Calculated properties

Q: What does HSE06+D3(BJ)//r2SCAN+rVV10 give for an adsorbed 4-atom Mg cluster on hydroxylated monoclinic-phase HfO2(-111) carrying 2.3 terminal and 2.3 bridging OH per nm² (lowest-energy structure found, unreacted with the surface) (remark: the same calculation in r2SCAN+rVV10 missed its lab check)?
A: The energy gain per atom on clustering of isolated adatoms (positive if clustering is favourable) is 0.43 eV, the cohesive energy per atom of the adsorbed cluster, including its bonding to the surface, vs. free atoms (positive = bound) is 1.17 eV and the energy cost of dividing into two surface-bound clusters with 2 and 2 atoms is 0.44 eV.